Y2Pt9Zn [P4/mmm] by DFT (r2SCAN) => mean Bader charge on yttrium atoms 1.80 e, mean Bader charge on platinum atoms -0.49 e, mean Bader charge on zinc atoms 0.78 e
RbAg₂ReBr₈ [P1̄] by r2SCAN+rVV10 => mean Bader charge on rubidium atoms 0.86 e, mean Bader charge on silver atoms 0.58 e, mean Bader charge on rhenium atoms 1.48 e, mean Bader charge on bromine atoms -0.44 e
Mg₂Pd₃In [P3̄m1] by DFT (r2SCAN) => mean Bader charge on magnesium atoms 1.59 e, mean Bader charge on palladium atoms -1.21 e, mean Bader charge on indium atoms 0.44 e
AlAs₃O₉ [Cc] by DFT (r2SCAN) => mean Bader charge on aluminum atoms 2.62 e, mean Bader charge on arsenic atoms 2.91 e, mean Bader charge on oxygen atoms -1.26 e
InGeTe3 [P-31m] by r2SCAN+rVV10 => mean Bader charge on indium atoms 0.89 e, mean Bader charge on germanium atoms 0.32 e, mean Bader charge on tellurium atoms -0.41 e
Ca₆RuO₈ [Fm3̄m] by DFT (r2SCAN) => mean Bader charge on calcium atoms 1.54 e, mean Bader charge on ruthenium atoms 1.73 e, mean Bader charge on oxygen atoms -1.37 e
Y₂Ir₃Si₄ [Cmce] by DFT (r2SCAN) => mean Bader charge on yttrium atoms 1.68 e, mean Bader charge on iridium atoms -1.59 e, mean Bader charge on silicon atoms 0.35 e
NiV₂Te₂O₁₀ [P1̄] by r2SCAN+U => mean Bader charge on nickel atoms 1.44 e, mean Bader charge on vanadium atoms 2.35 e, mean Bader charge on tellurium atoms 2.47 e, mean Bader charge on oxygen atoms -1.11 e
Ba₃TaN₃Cl₂ [P6₃cm] by DFT (r2SCAN) => mean Bader charge on barium atoms 1.49 e, mean Bader charge on tantalum atoms 2.34 e, mean Bader charge on nitrogen atoms -1.72 e, mean Bader charge on chlorine atoms -0.83 e
SrCaSn₂Cl₈ [P1̄] by r2SCAN+rVV10 => mean Bader charge on strontium atoms 1.64 e, mean Bader charge on calcium atoms 1.61 e, mean Bader charge on tin atoms 1.36 e, mean Bader charge on chlorine atoms -0.75 e
NiPdTeO₆ [P4₂nm] by r2SCAN+U => mean Bader charge on nickel atoms 1.44 e, mean Bader charge on palladium atoms 1.59 e, mean Bader charge on tellurium atoms 3.38 e, mean Bader charge on oxygen atoms -1.07 e
C16H23N3O5 [P1] by r2SCAN+rVV10 => mean Bader charge on carbon atoms 0.41 e, mean Bader charge on hydrogen atoms 0.11 e, mean Bader charge on oxygen atoms -1.20 e, mean Bader charge on nitrogen atoms -1.00 e
Ca₃AgC [P1̄] by DFT (r2SCAN) => mean Bader charge on calcium atoms 1.07 e, mean Bader charge on silver atoms -2.12 e, mean Bader charge on carbon atoms -1.10 e
AgScSnTe₃ [P2₁/m] by r2SCAN+rVV10 => mean Bader charge on silver atoms 0.03 e, mean Bader charge on scandium atoms 1.67 e, mean Bader charge on tin atoms 0.82 e, mean Bader charge on tellurium atoms -0.84 e
Pb2V2O7 [P21/c] by DFT (r2SCAN) => mean Bader charge on lead atoms 1.53 e, mean Bader charge on vanadium atoms 2.23 e, mean Bader charge on oxygen atoms -1.08 e
FeCr2O4 [Cmcm] by r2SCAN+U => mean Bader charge on iron atoms 1.50 e, mean Bader charge on chromium atoms 1.84 e, mean Bader charge on oxygen atoms -1.30 e
Pd₄AgSn [C2/m] by DFT (r2SCAN) => mean Bader charge on palladium atoms -0.23 e, mean Bader charge on silver atoms 0.07 e, mean Bader charge on tin atoms 0.83 e
Pd₄Cu₃Sb [Pmma] by DFT (r2SCAN) => mean Bader charge on palladium atoms -0.32 e, mean Bader charge on copper atoms 0.22 e, mean Bader charge on antimony atoms 0.60 e
YPd₄Ga₂Al [R3̄m] by DFT (r2SCAN) => mean Bader charge on yttrium atoms 1.79 e, mean Bader charge on palladium atoms -1.11 e, mean Bader charge on gallium atoms 0.35 e, mean Bader charge on aluminum atoms 1.92 e
double perovskite Sr₂NdBiO₆ by DFT (r2SCAN) => mean Bader charge on strontium atoms 1.62 e, mean Bader charge on neodymium atoms 2.18 e, mean Bader charge on bismuth atoms 2.58 e, mean Bader charge on oxygen atoms -1.33 e
pyrochlore gadolinium iridate by DFT (r2SCAN) => mean Bader charge on gadolinium atoms 2.18 e, mean Bader charge on iridium atoms 1.80 e, mean Bader charge on oxygen atoms -1.14 e
BaAu₂Bi₂ [P2₁/m] by r2SCAN+rVV10 => mean Bader charge on barium atoms 1.34 e, mean Bader charge on gold atoms -0.75 e, mean Bader charge on bismuth atoms 0.08 e
Tl5Se2I [I4/mcm] by r2SCAN+rVV10 => mean Bader charge on thallium atoms 0.47 e, mean Bader charge on selenium atoms -0.90 e, mean Bader charge on iodine atoms -0.58 e
C₁₀H₂Ag₄O₈ [P2₁/c] by r2SCAN+rVV10 => mean Bader charge on silver atoms 0.68 e, mean Bader charge on hydrogen atoms 0.13 e, mean Bader charge on carbon atoms 0.68 e, mean Bader charge on oxygen atoms -1.22 e